Computed values

Within PET-OMAD-S (machine-learned potential), hcp Mg (P63/mmc) (remark: without LO-TO splitting) is found to have a top zone-centre optical mode of 251 1/cm. When Mg (P63/mmc) is measured, the highest zone-centre phonon is 7.23 THz (hcp, 290 K, Γ3+ mode, from force-constant fit to measured phonon data). Within PET-OMAD-S (machine-learned potential), Sn6C5Ge (Pmm2) (remark: without LO-TO splitting) is found to have a top zone-centre optical mode of 634 1/cm.